Calculated properties

When the neutral point defect V_Fr in FrLuO2 (P63/mmc, No. 194) (32-atom cell) is calculated with mBJ (remark: doubtful: the cell's symmetry or starting geometry may have kept it from a lower structure), the net spin magnetic moment per cell is 1 μ_B and the largest on-site spin moment is 0.079 μ_B. When Pd substituting for Ag (site 2 of 2) in PtAgO2 (P2/m) (1 in 6) is calculated with DFT-PBEsol (remark: doubtful: it relaxed to a cell whose proportions differ from the given one's by over 8%), the net spin magnetic moment per cell is 0.996 μ_B and the largest on-site spin moment is 0.419 μ_B. When Cd substituting for Al in a sheet of MgAl2Se4 (1 in 8) is calculated with DFT (LDA) (remark: doubtful), the net spin magnetic moment per cell is 0.000 μ_B and the largest on-site spin moment is 0.000 μ_B. When the point defect Sn_Sb in CdSb2O6 (P-31m, No. 162) (1 in 6) is calculated with DFT (LDA), the net spin magnetic moment per cell is 1 μ_B and the largest on-site spin moment is 0.060 μ_B. When the point defect Sb_Mg in double perovskite MgLa2GeO6 (1 in 7) is calculated with TASK, the net spin magnetic moment per cell is 0.997 μ_B and the largest on-site spin moment is 0.228 μ_B. We ran DFT (LDA) on Mo substituting for Cr (6-fold site) in Cr3AgO8 (P-1) (1 in 9) (remark: doubtful: the moment doesn't fit the electron count, so bands are partly filled on this k-mesh) and found that its net spin magnetic moment per cell is 8.723 μ_B and its largest on-site spin moment is 2.758 μ_B. When P substituting for O (4-fold site) in SrSnO3 (Imma) (16.7% P) is calculated with mBEEF, the net spin magnetic moment per cell is 1 μ_B and the largest on-site spin moment is 0.368 μ_B. When the neutral point defect Cu_i in Zn7S4Te3 (R3m, No. 160) (42-atom cell) is calculated with DFT (r2SCAN) (remark: doubtful: the moment doesn't fit the electron count, so bands are partly filled on this k-mesh), the net spin magnetic moment per cell is 0.750 μ_B and the largest on-site spin moment is 0.102 μ_B.